Calculated properties

1. monoclinic Cs2SrSn2Se4 (C2/m), (010) face, thickness t = 8.5 Å: HSE06 (remark: doubtful: the cells may differ in a second way, such as a distortion that only some of them made, so their differences needn't come from the stated change) VBM depth below vacuum 4.46 eV